DFT results

According to HSE12, BaCaRu$_{2}$O$_{8}$ (P$\bar{1}$) has a calculated widest gap near the Fermi level of 3.039 eV, a calculated gap between filled and empty levels of 3.039 eV and a largest spin moment on one atom of 0.970 μB.
At the r²SCAN+rVV10 level, $\mathrm{Sn_{Y}}$ in M'-YTaO$_{4}$ (P2/c) (sublattice concentration 1/4) shows a substitution energy of 7.57 eV.
At the r²SCAN level, the (100) HfSe surface (I4$_{1}$md) (5.3 Å thick layer) shows a mean distance to the nearest neighbour of 2.646 Å, a distance between the film's outermost nuclei of 3.785 Å and a shortest distance between two atoms of 2.520 Å.
At the HSE level, the (010) CuCdGaS$_{3}$ surface (Cm) (5.7 Å thick layer) shows a surface energy of 0.43 J/m².
According to SCAN+rVV10, the (0001) BaMg$_{3}$ surface (P6$_{3}$/mmc) (10.7 Å thick layer) has a work function of 3.20 eV.
At the TM level, the (001) orthorhombic perovskite YScO$_{3}$ surface (8.1 Å thick layer) (remark: doubtful: it includes the strain energy of another functional's geometry) shows a surface energy of 1.62 J/m².
According to r²SCAN, MnRhNiAl (F$\bar{4}$3m) has a magnetic moment of 1.23 μB per atom.
According to HSE, a thin film exposing the (110) face of Ga$_{2}$NP (slab thickness of about 9 Å, indexed in the ordered cell, P atoms nearest the surface replaced with Sb) has an ionization energy of 5.70 eV.
At the GGA-PBEsol level, the (010) YAgSi surface (Pnma) (8.3 Å thick layer) shows a work function of 3.92 eV.
According to r²SCAN, neutral $\mathrm{v_{Sn}}$ (site 2 of 3) in AuCu$_{5}$Sn$_{3}$Bi$_{3}$ (P3m1) (periodic cell with 36 atoms) has a density of states within about 0.4 eV of the Fermi level of 0.374 states/eV per atom.
According to r²SCAN+SOC, the (100) Pd$_{8}$Cu$_{2}$In surface (C2/m) (13.2 Å thick layer) has a work function of 4.76 eV.
According to HSE12, Ba$_{4}$Ag$_{2}$Ga (R$\bar{3}$m) has a density of states within about 0.4 eV of the Fermi level of 0.587 states/eV per atom.